Fe$_{2}$Ni$_{6}$Pt (C2/m, no. 12) was studied in r2SCAN with spin–orbit coupling, where its MAE/V equals 0.38 MJ/m³ and its magnetic anisotropy energy (MAE) equals 0.031 meV per magnetic atom. Ni$_{2}$VSn (C2/m, no. 12) was studied in r2SCAN with spin–orbit coupling, where its MAE/V equals 0.010 MJ/m³ and its magnetic anisotropy energy (MAE) equals 0.0035 meV per magnetic atom. VMnNi$_{14}$ (P4/mmm, no. 123) was studied in r2SCAN with spin–orbit coupling, where its MAE/V equals 0.66 MJ/m³, its magnetic anisotropy energy (MAE) equals 0.051 meV per magnetic atom, its magnetocrystalline anisotropy field μ₀H_A equals 2.3 T, its magnetic hardness parameter κ equals 1.24 and its theoretical maximum energy product equals 107 kJ/m³. Mn$_{2}$CoIr$_{9}$ (P4/mmm, no. 123) was studied in r2SCAN with spin–orbit coupling, where its MAE/V equals -6.21 MJ/m³ and its magnetic anisotropy energy (MAE) equals -2.1 meV per magnetic atom. Cr$_{3}$MnB$_{4}$ (Pmm2, no. 25) was studied in r2SCAN with spin–orbit coupling, where its MAE/V equals 0.11 MJ/m³ and its magnetic anisotropy energy (MAE) equals 0.024 meV per magnetic atom. Li4MnFeO6 (C2) was studied in r2SCAN with spin–orbit coupling, where its MAE/V equals 0.017 MJ/m³ and its magnetic anisotropy energy (MAE) equals 0.0053 meV per magnetic atom. Within r2SCAN with spin–orbit coupling, LaCo3 (Pmmn) is found to have a MAE/V of 0.14 MJ/m³ and a magnetic anisotropy energy (MAE) of 0.021 meV per magnetic atom. Cu4NiS4 (I-42m) was studied in r2SCAN with spin–orbit coupling, where its MAE/V equals -0.35 MJ/m³ and its magnetic anisotropy energy (MAE) equals -0.32 meV per magnetic atom.